DFT results

Compound; Space group; Case; Method; Remark; Result
amorphous InGaZnO4 (cooled at 3 K/ps); -; "O atom (bonded to 1 In and 2 Ga; 2.60 Å from the defect) at interstitial H (charge -1; as H on metal; nearest metals In at 1.8 Å, Ga at 2.1 Å, Ga at 2.6 Å, Ga at 2.8 Å and Ga at 2.8 Å)"; r2SCAN meta-GGA; "not checked against measurements; a learned potential made the glass; usually not the lowest form at this charge; includes a lasting rearrangement of the glass; without the cell's charged background, about 0.2 eV higher per unit of positive charge; with the core hole its sign may differ"; "initial-state O 1s binding-energy shift (relative to its element's mean in the defect-free film) 0.02 eV; initial-state O 1s binding-energy shift (relative to the same atom without the defect) -0.10 eV"
non-crystalline SiO2 with 4.1 surface OH groups per square nanometer; -; "reaction Ru(chd)(CO)3 → Ru(chd)(CO)2* + CO (Ru(chd)(CO)3 = tricarbonyl(1,3-cyclohexadiene)ruthenium) at a full inhibitor layer of trimethoxy(propyl)silane (bound by Si(nPr)(OMe)3 + H* → SiC5H13O2* + CH4O; 2.8 per nm²), less one molecule per cell,, surface cell area 1.45 nm²"; rev-vdW-DF2//r2SCAN+rVV10; "not checked against measurements; one patch of a glass that a learned potential made; the separated products may be too high; the slab has a lower form"; reaction energy (from the separated reactants to the separated products) 0.98 eV
SiH4 adsorbed on Ni/Si-terminated NiSi(111) precovered with 1.3 (Cp) per nm²; -; 1.54 nm² cell; rev-vdW-DF2; "this method missed its lab check on clean surfaces; an adsorbed state may be short-lived"; adsorption energy (negative if bound) -0.26 eV
N on an inner site of S in free-standing monolayer TiS3; -; -; HSE06 hybrid DFT; not checked against measurements; formation energy when neutral (from N2 gas and α-S) 2.64 eV
ordered Hf0.5Zr0.5O2; P2_1; silicon replacing zirconium (Si(Zr)), ordered alloy; DD-RSH-CAM; this charge state isn't settled; "distance from the Si atom to its nearest neighbour, O (charge +2) 1.66 Å; displacement of the Si atom from the lattice site (charge +2) 0.23 Å; distance from the Si atom to its nearest neighbour, O (charge 0) 1.71 Å; displacement of the Si atom from the lattice site (charge 0) 0.26 Å; distance from the Si atom to its nearest neighbour, O (charge -1) 1.65 Å; displacement of the Si atom from the lattice site (charge -1) 0.67 Å"
regular Zn–O bond near the interface between amorphous InGa3Zn2O8 and amorphous HfO2 on top of it; -; 0.2 Å into the amorphous InGa3Zn2O8 from interface 2, total charge 0, reaction: Zn-O + H2 → Zn-H + H-O; r2SCAN+rVV10; "one path at one site in one model; not checked against measurements"; "forward barrier 0.11 eV; reverse barrier 0.73 eV; reaction energy (final less initial state) -0.62 eV"
amorphous oxide with a metal composition of In:Ga:Zn = 1:1:2; -; "H atom (neighbours Zn at 1.69 Å (which has 3 O), In at 1.80 Å (4 O); nearest O at 2.59 and 2.70 Å) at an O vacancy holding two H (charge 0; as two H on metals; the missing O was bonded to 3 In and 1 Zn; nearest metals In at 2.1 Å, Zn at 2.3 Å, In at 2.5 Å, In at 2.6 Å and Zn at 3.4 Å)"; HSE06 on r2SCAN geometries; "such values missed their lab check, which had only other elements; a learned potential made the glass; includes a lasting rearrangement of the glass"; "quadrupole coupling C_Q of ²H 0.063 MHz; field-gradient asymmetry η 0.49"
amorphous In-Ga-Zn oxide (In:Ga:Zn = 2:2:1); -; "O atom (bonded to 1 In and 2 Ga; 2.80 Å from the defect) at interstitial H (charge -1; as a hydroxyl; nearest metals Ga at 2.4 Å, In at 2.6 Å, In at 2.6 Å, In at 2.6 Å and In at 2.9 Å)"; r2SCAN meta-GGA; "not checked against measurements; a learned potential made the glass; it may ionize in a larger cell; metals trap two of the electrons, and in HSE06 such forms are almost never as stable as charge +1; without the cell's charged background, about 0.2 eV higher per unit of positive charge; with the core hole its sign may differ"; "initial-state O 1s binding-energy shift (relative to its element's mean in the defect-free film) -0.64 eV; initial-state O 1s binding-energy shift (relative to the same atom without the defect) -0.10 eV"